DFT results

C on O's site next to Mg on Zr's site in monoclinic ZrO2 (P21/c) (charge +1, spin 1/2, on the O site with 3 Zr at a mean 2.09 Å, about C1 symmetry, nucleus: Zr with 7 O at 2.10 to 2.20 Å, 3.36 Å from the atom with the most spin) was studied in r²SCAN on HSE06 geometries (remark: this charge is never the stable one; the isotropic part is numerically unsure by about 3 MHz; the isotropic part lacks core polarization; in a test radical the isotropic part was over 25% off the all-electron value), where its ⁹¹Zr Fermi contact term A_iso equals -8.49 MHz.